First-principles data

Task: estimate the GGA-PBEsol result for triclinic ordered CuIn0.5Ga0.5Se1.5S0.5 [P1, #1].
Answer: Hill shear modulus 27.28 GPa, Hill-averaged Young's modulus 72.42 GPa, Poisson's ratio νH in the Hill approximation 0.327, longitudinal acoustic velocity (polycrystalline average) 4.393 km/s, polycrystalline shear wave velocity 2.225 km/s and θD^el 265.5 K

Task: estimate the vdW-DF2 result for rhombohedral AlSe [R-3m, #166].
Answer: lowest q = 0 optical phonon frequency ν_opt (minus sign if imaginary) 62.06 1/cm

Q: What does SevenNet-l3i5 (machine-learned potential) give for trigonal N3NbWZr [P-3m1, #164]?
A: The Hill shear modulus is 95.62 GPa, the Hill-averaged Young's modulus is 258.3 GPa, the elastic constant C11 is 407.5 GPa, the elastic constant C12 is 222.3 GPa, the elastic constant C13 is 218.8 GPa and the elastic constant C33 is 462.1 GPa.

Q: What does DD-r²SCANH give for Cu2CdSiS2Te2 [C2] (+2% uniaxial strain along [001])?
A: The calculated direct gap Eg,dir is 1.664 eV.